{"formula": "reduced-density amorphous InGaZnO4 (ρ = 5.24 g cm⁻³)", "case": "nearest metal to an H on metal at an O vacancy holding one H (charge -1; with two electrons trapped on metals)", "xc": "r²SCAN ΔSCF", "remark": "not checked against measurements; a learned potential made the glass; without the cell's charged background, about 0.2 eV higher per unit of positive charge; some sites may ionize in a larger cell; most sites are probably less stable than at charge +1", "average Zn 2p chemical shift at 12 zinc sites from the mean zinc binding energy in the defect-free film [eV]": -0.05, "Zn 2p BE shift vs. the defect-free film's Zn mean (lowest of 12 Zn sites) [eV]": -0.53, "Zn 2p core-level binding energy shift relative to the Zn average in the defect-free film (maximum over 12 sites where the atom is Zn) [eV]": 0.57, "Zn 2p core-level binding energy shift relative to the Zn average in the defect-free film, averaged over the 3 sites bonded to 2 O and 1 H [eV]": 0.13, "Zn 2p core-level binding energy shift relative to the Zn average in the defect-free film, averaged over the 9 sites bonded to 3 O and 1 H [eV]": -0.11}
{"formula": "an O vacancy in amorphous Ga-Zn oxide (Ga:Zn = 5:1)", "case": "Fermi level at the conduction band minimum, against ½O2", "xc": "DFT (r2SCAN)", "remark": "a learned potential made the glass; not checked against measurements", "std. dev. of formation energy over sites, q = +2 [eV]": 0.53}
{"formula": "HfSiO4", "sg": "I4_1/amd", "case": "Si_Hf–v_Hf, charge 0, spin 1, about C1 symmetry, nucleus: Si with 4 O at 1.61 to 1.70 Å, 1.7 Å from the atom with the most spin", "xc": "hybrid DFT (HSE06)", "Voronoi spin population of the atom [electrons]": -0.005, "s-projected spin magnetization within the atom's PAW sphere [electrons]": -0.004, "p-orbital spin population in the atom's PAW sphere [electrons]": -0.009, "d-projected spin magnetization within the atom's PAW sphere [electrons]": 0.002}
{"formula": "a-MgSiO3", "case": "reaction Si-O + H2 → Si-H + H-O of one molecule with one Si-O bond, single site picked for low TS energy, d(Si–O) = 1.65 Å, attacked Si coordination 4 O, leaving O coordination 1 Si + 2 Mg, angles to the bond at that O = 93°, 113°", "xc": "transition-state theory on r²SCAN+rVV10", "remark": "not checked against measurements; a learned potential made the glass; other bonds change too; may be several orders of magnitude too high; the search is unsure in glasses with a metal; the highest of 2 saddles; rough, as the saddle's unstable mode wasn't resolved; no tunnelling or back reaction", "log10 of the reaction rate constant k in s⁻¹ at 25 °C, starting from the molecular precursor state beside the bond": -14.3, "log10 of the rate in s⁻¹, normalized per bond, at the equilibrium gas loading for 1 bar and 25 °C": -23.4}
{"formula": "a-Ru48W12N40", "case": "melt-quench model", "xc": "DFT (PBEsol)", "remark": "a learned potential made the glass", "density of states at the Fermi level [states/(eV atom)]": 0.61}
{"formula": "I(ads) on NiSi(111) with Ni/Si termination and 6.9 Cl(ads) per nm² already present", "case": "supercell area of 1.16 nm²", "xc": "RPBE//rev-vdW-DF2", "remark": "the same calculation in rev-vdW-DF2 missed its lab check on clean surfaces", "adsorption energy ΔE_ads (exothermic negative) [eV]": -1.35, "ΔE_ads relative to the clean surface (positive = weaker adsorption) [eV]": 0.98}
{"formula": "α-cristobalite SiO2(101) with 4.9 single silanols per nm²", "case": "reaction O-H* + Ti(NEtMe)4 → O-Ti(NEtMe)3* + HNEtMe (first ligand exchange), 1.63 nm² cell", "xc": "r²SCAN+rVV10", "remark": "this method missed its lab check on barriers; a higher saddle may lie on the way; the saddle covers only a later part of the step; the saddle covers only part of the step", "activation barrier for the reverse reaction, starting from the adsorbed products [eV]": 0.63}
{"formula": "Ni2Si", "sg": "Pnma", "case": "free-standing 0.64 nm diameter [001] nanowire, 21 atoms per repeat, as Ni14Si7", "xc": "RPBE on rescaled r²SCAN geometries", "remark": "functionals differ widely on its moments", "maximum atomic magnetic moment [Bohr magnetons]": 0.00}
{"formula": "breaking of the silicon–nitrogen bond of Si(CH2SiH3)(OH)2-NHSiH3, a cluster mimicking SiCN, by the F⁻ anion with the NH4⁺ cation in water", "case": "3 more waters included explicitly, 1 mol dm⁻³ etchant with its components already associated, proceeds associatively", "xc": "r²SCAN-D4/SMD//B3LYP-D4", "remark": "this method missed its lab check", "ΔGRC relative to isolated reactants (T = 25 °C) [kJ mol⁻¹]": 10.7, "ΔG‡(TS1) vs. separated reactants (Si–F formation, 25 °C) [kJ mol⁻¹]": 48.1, "ΔG of the first intermediate (adduct) vs. separated reactants at 25 °C [kJ mol⁻¹]": 35.5, "G(TS2) − G(separated reactants) for H transfer at 25 °C [kJ mol⁻¹]": 43.3, "ΔG(IM2) relative to isolated reactants (adduct, T = 25 °C) [kJ mol⁻¹]": 23.5, "Gibbs free energy of the third intermediate (adduct) relative to the separated reactants at 25 °C [kJ mol⁻¹]": 29.0}
{"formula": "gaseous SnMe3(NC4H8)", "case": "name: trimethyl(pyrrolidino)tin", "xc": "G0W0@ωB97X-D3(BJ)//ωB97X-D3(BJ)", "remark": "not checked against measurements", "EB of occupied level 2 (numbered from the HOMO, degenerate levels grouped) [eV]": 10.2, "EB of occupied level 3 (numbered from the HOMO, degenerate levels grouped) [eV]": 10.7, "EB of occupied level 4 (numbered from the HOMO, degenerate levels grouped) [eV]": 11.5, "EB of occupied level 5 (numbered from the HOMO, degenerate levels grouped) [eV]": 11.9, "EB of occupied level 6 (numbered from the HOMO, degenerate levels grouped) [eV]": 12.7, "EB of occupied level 7 (numbered from the HOMO, degenerate levels grouped) [eV]": 13.7}
{"formula": "GeF3-NH2 cluster (model of an oxidised germanium nitride surface) at the second transition state of aqueous Ge-N cleavage by HF", "case": "3 further explicit waters, etchant at 1 mol/L, associative path; at this point: 2 H transfers", "xc": "B3LYP-D4/C-PCM", "d(Ge–N) for the bond to the leaving group [Å]": 1.840, "magnitude of the imaginary vibrational frequency [cm-1]": 539}
{"formula": "Al2O3 on 4H-SiC(0001)", "case": "Al atom (bonded to 1 H at 1.52 Å and 3 O at 1.74 to 1.80 Å; bonded to the added H; 2.4 Å into the amorphous Al2O3 from the interface at the Si face (0001) of 4H-SiC) at interstitial H (charge -1; 2.9 Å into the amorphous Al2O3 from the interface at the Si face (0001) of 4H-SiC) in a stack", "xc": "hybrid DFT (HSE06)", "remark": "one small model of the interface; includes a wider rearrangement of the stack", "ground-state Al partial charge from intrinsic atomic orbitals [e]": 1.23}
{"formula": "As-site-doped BAs (F-43m) with 5.7×10²⁰ Si atoms per cm³ (1.56% of that sublattice)", "case": "neutral dopants on a regular lattice, r2SCAN cell of the dopant-free crystal, SOC off", "xc": "TASK on r²SCAN geometries", "remark": "the same calculation in HSE06 missed its lab check", "computed band gap change of the undoped host at the same hole concentration in a jellium background [eV]": 0.010, "optical mass of the pristine host at the same hole density with compensating jellium [m₀]": 0.292, "unscreened plasma frequency ħω_p (undoped host, same hole density, compensating jellium) [eV]": 1.64}
{"formula": "the gas-phase protolysis SiHCl2OCH3 + CH3OH → SiHCl(OCH3)2 + HCl", "xc": "PW6B95-D3(BJ)//ωB97X-D3(BJ)", "heat of reaction ΔH at 298 K [kJ mol⁻¹]": -15.2}
{"formula": "Mo/Si-terminated tetragonal MoSi2(110) with one Mo atom at 4.6 Å depth replaced by Mg", "xc": "r²SCAN+rVV10 on rescaled rev-vdW-DF2 geometries", "remark": "the same calculation in rev-vdW-DF2 missed its lab check on pure metals", "E_sub (Mg replacing Mo, solid Mg and Mo as references) [eV]": 3.47}
{"formula": "crystalline CoCl2", "sg": "R-3m", "case": "etch reaction CoCl2(s) + H2O(g) → CoCl(OH)(g) + HCl(g)", "xc": "HSE06-D3(BJ)//r²SCAN+rVV10", "remark": "only r2SCAN+rVV10 has a lab check's verdict", "ΔE_rxn per atom removed (overall reaction) [eV]": 3.23}